Task: estimate the PET-OMat-S (machine-learned potential) result for Cd₃Te₂Se (Cm, no. 8).
Answer: formation energy per atom -0.5 eV per atom

Q: What does SevenNet-l3i5 (machine-learned potential) give for LaTlSe₂ (R3̄m, no. 166)?
A: The formation energy per atom is -1.5 eV per atom.

Task: estimate the DFT-LDA result for As3O4I (P4/mmm).
Answer: formation energy per atom -1.0 eV per atom

Q: What does DFT-LDA give for CdPtF₆ (R3̄, no. 148)?
A: The formation energy per atom is -2.0 eV per atom.

Task: estimate the r2SCAN-L result for CaAg₂In (Fm3̄m, no. 225).
Answer: formation energy per atom -0.3 eV per atom

Task: estimate the HSE06 hybrid DFT result for HfAu₃S₄ (P4̄3m, no. 215).
Answer: formation energy per atom -0.4 eV per atom

Q: What does DFT (PBEsol) give for FrRbSe₄ (C2/m, no. 12)?
A: The formation energy per atom is -0.6 eV per atom.

Q: What does HSE06 hybrid DFT give for NaLiCd₃O₄ (Cm, no. 8)?
A: The formation energy per atom is -1.2 eV per atom.

Q: What does HSE06 hybrid DFT give for TaAlPt4 (F-43m)?
A: The formation energy per atom is -0.3 eV per atom.

Q: What does DFT (PBEsol) give for CaZrGeO₅ (P1̄, no. 2)?
A: The formation energy per atom is -2.8 eV per atom.

Q: What does DFT (PBEsol) give for WMoSiGe₃ (Amm2, no. 38)?
A: The formation energy per atom is -0.2 eV per atom.

Q: What does DFT (PBEsol) give for InGa2AlO6 (P1)?
A: The formation energy per atom is -2.1 eV per atom.